Calculated properties

Q: What does BEEF-vdW give for AsIn$_{3}$S$_{2}$Se$_{4}$ in Cm?
A: The energy of formation is -0.4 eV per atom.

Task: estimate the PET-OMAD-S (machine-learned potential) result for W2SiGe in Pmmm.
Answer: energy of formation 0.3 eV per atom

Task: estimate the DFT-HSE06 result for AgIn$_{2}$Zr in P4/mmm.
Answer: energy of formation -0.3 eV per atom

Task: estimate the DFT-r2SCAN result for BaOPb$_{3}$Sb$_{2}$ in I4mm.
Answer: energy of formation -0.7 eV per atom

Q: What does r²SCAN+D3(BJ) give for CaGa$_{2}$O$_{7}$Sb$_{2}$ in R32 (remark: doubtful: it includes the strain energy of another functional's geometry)?
A: The energy of formation is -2.0 eV per atom.

Q: What does RPA@r²SCAN give for AuO$_{4}$P in I$\bar{4}$?
A: The energy of formation is -1.3 eV per atom.

Task: estimate the DFT (LDA) result for Ga$_{2}$Pt$_{3}$Zn in P4/mmm (remark: doubtful: it includes the strain energy of another functional's geometry).
Answer: energy of formation -0.5 eV per atom

Task: estimate the r²SCAN+rVV10 result for Sn6S2Se3Te in P2/m.
Answer: energy of formation -0.4 eV per atom